First-principles data

1. tetragonal BaAuZn2Pb [I4mm], in the unit cell of BaAuZn2Ge: v2-sregTM density of states within about 0.2 eV of the Fermi level 0.374 states/eV per atom
2. rhombohedral ZrV2CrC4 [R3m]: DFT (r2SCAN) density of states within about 0.2 eV of the Fermi level 0.379 states/eV per atom, spin polarisation near the Fermi level 4.37 %, largest spin moment on one atom 2.242 μB
3. rhombohedral Hf5C4O [R-3m]: HSE12 density of states within about 0.2 eV of the Fermi level 0.223 states/eV per atom
4. tetragonal CrFe5Cu2 [I4/mmm]: v2-sregTM (remark: doubtful) density of states within about 0.2 eV of the Fermi level 0.770 states/eV per atom, spin polarisation near the Fermi level -40.10 %, largest spin moment on one atom 2.085 μB
5. CdGeS2 [P4/mmm], on the lattice of MgGeS2: LAK density of states within about 0.2 eV of the Fermi level 0.033 states/eV per atom
6. rhombohedral Hf2Mn3Ir [R-3m], parallel spin alignment: DFT (r2SCAN) density of states within about 0.2 eV of the Fermi level 0.686 states/eV per atom, spin polarisation near the Fermi level 32.38 %, largest spin moment on one atom 2.268 μB
7. rhombohedral Ag3HgSe2 [R32]: r2SCAN-L density of states within about 0.2 eV of the Fermi level 0.184 states/eV per atom
8. orthorhombic Au6InSb [Pmm2], uniaxial [100] strain of +3%: DFT (r2SCAN) (remark: doubtful: the k-mesh, or the interpolation on it, may be too coarse) density of states within about 0.2 eV of the Fermi level 0.290 states/eV per atom
9. orthorhombic Nb3Cr5 [Cmmm]: DFT (r2SCAN) density of states within about 0.2 eV of the Fermi level 0.619 states/eV per atom
10. monoclinic Hf2PtGe [P21/m], (001) biaxial strain, ε = +1.5%: DFT (PBEsol) density of states within about 0.2 eV of the Fermi level 0.656 states/eV per atom, energy relative to the unstrained cell 5.157 meV/atom, mean in-plane stress, positive in tension 2.790 GPa
11. tetragonal FeNiPt6 [I4/mmm]: PBEsol+SOC density of states within about 0.2 eV of the Fermi level 1.006 states/eV per atom, largest spin moment on one atom 3.095 μB, largest orbital moment on one atom, in size 0.066 μB
12. hexagonal Lu4InGaN2 [P-6m2], in the unit cell of Y4InGaN2: hybrid DFT (HSE06) density of states within about 0.2 eV of the Fermi level 0.398 states/eV per atom, shear modulus (Hill average) 57.51 GPa, Young's modulus (Hill average) 136.7 GPa, elastic constant C11 153.0 GPa, elastic constant C12 35.07 GPa, elastic constant C13 33.23 GPa
13. bcc elemental tin, at p = 3 GPa: vdW-DF2 density of states within about 0.2 eV of the Fermi level 0.667 states/eV per atom, mean Fermi velocity 12.46 10⁵ m/s
14. V3Co7 [C2/m], -1% biaxial strain in the (100) plane: DFT (r2SCAN) density of states within about 0.2 eV of the Fermi level 0.858 states/eV per atom, energy relative to the unstrained cell 3.411 meV/atom, mean in-plane stress, positive in tension -5.142 GPa
15. trigonal RuTi2O6 [P312]: DFT (PBEsol) density of states within about 0.2 eV of the Fermi level 0.408 states/eV per atom, spin polarisation near the Fermi level -47.90 %, largest spin moment on one atom 1.168 μB
16. trigonal Hf2CoCu3Al2 [P3m1]: GAM density of states within about 0.2 eV of the Fermi level 0.579 states/eV per atom